Computed values

With harmonic transition-state theory on RPBE//rev-vdW-DF2, we obtain for the step N2O* → N2* + O* on TMM-precovered Ru(0001) (2.9 TMM/nm²) (1.02 nm² cell, tmm: trimethylenemethane) (remark: the saddle has no imaginary mode on a rigid slab; the saddle is mainly another motion than the bond's breaking) a log10(k_rev/s⁻¹) at 300 °C, per site at unit coverages of -10.9 and a common logarithm of the reaction probability per surface collision from the gas phase at 300 °C, layer blocking not included of -8.8. Calculations on Mg_Al–Y_Al in sapphire (alumina) (charge +2, spin 3/2, about C1 symmetry, nucleus: Y with 8 O at 2.07 to 3.00 Å, part of the defect, 3.05 Å from the atom with the most spin) with HSE06 yield a net unpaired spin inside the atomic Voronoi polyhedron of 0.016 electrons, a N_s↑ − N_s↓ in the atom's PAW sphere of 0.003 electrons, a net p-electron spin within the atom's projector augmented-wave sphere of 0.025 electrons, a d-orbital spin population in the atom's PAW sphere of 0.017 electrons and a N_f↑ − N_f↓ in the atom's PAW sphere of 0.005 electrons. With LAK on r2SCAN geometries, we obtain for a Ga atom (bonded to 4 O; 3.67 Å from the defect) at interstitial H (charge +1; as a hydroxyl; nearest metals In at 2.5 Å, Zn at 2.5 Å, Zn at 2.5 Å, Ga at 2.8 Å and Zn at 3.1 Å) in glassy InGaZnO4 (remark: such values missed their lab check; a learned potential made the glass) a gallium-71 quadrupolar coupling C_Q of 26.4 MHz. Calculations on Zn-Si co-doped h-BN-like Al0.67Sc0.33N (4.17% Zn, 4.17% Si of cation sites), constrained to be planar (fully relaxed, single Al28Sc16Si2Zn2N48 SQS) with r2SCAN+rVV10 yield an effective coordination number of zinc of 4.2, a mean Zn bond length of 2.073 Å, an effective coordination number of nitrogen of 4.5 and a mean N bond length of 2.005 Å. Calculations on the third intermediate in the aqueous cleavage of the Si-Sb bond of SiF3-SbH2 (a cluster model of antimony-doped silicon) by HF2⁻ (3 further explicit waters, etchant at 1 mol/L, associative path; at this point: with the bond broken and a new group on the center) with ωB97M-V/SMD//B3LYP-D4 yield an IAO net charge q(Si) of the central atom of 2.10 e and an IAO charge on the leaving Sb of -0.53 e. Calculations on Ga_In–Ga_In in bixbyite indium oxide (charge +1, spin 1/2, on the In site with 6 O at a mean 2.18 Å and the In site with 6 O at a mean 2.19 Å, about C1 symmetry, nucleus: Ga with 5 O at 1.90 to 2.06 Å, part of the defect, 2.75 Å from the atom with the most spin) with HSE06 (remark: the sign means little, as η is near 1) yield a C_Q(⁶⁹Ga) of 13.6 MHz and an electric field gradient asymmetry parameter of 0.91. With RPBE//r2SCAN+rVV10, we obtain for the reaction H(g) → H(surface) on initially bare Co(0001), after adsorbing 19.0 H per nm² (0.63 nm² cell) (remark: r2SCAN+rVV10 missed its lab check) a mean differential reaction energy over the range from zero to this coverage of -2.59 eV. With transition-state theory on RPBE//r2SCAN+rVV10, we obtain for the reaction O-TaCl4* + H2O → O-TaCl3(OH)* + HCl (co-reactant's ligand exchange; following O-H* + TaCl5 → O-TaCl4* + HCl; the grafted Ta is bonded to two O of the surface; one surface proton has also moved) on La2O3 (0001) (hexagonal, hydroxylated, 10.0 OH/nm²) (surface cell area 1.20 nm²) (remark: r2SCAN+rVV10 missed its lab check on barriers; a lower path may exist; the saddle may be that of another motion) a log10 of the reaction rate per free site in s⁻¹ from the gas at 1 Torr and 100 °C of -4.2, a log10 of the reaction rate per free site in s⁻¹ from the gas at 1 Torr and 200 °C of -2.7, a log10 of the reaction rate per free site in s⁻¹ from the gas at 1 Torr and 300 °C of -1.8 and a log10 of the reaction rate per free site in s⁻¹ from the gas at 1 Torr and 400 °C of -1.1.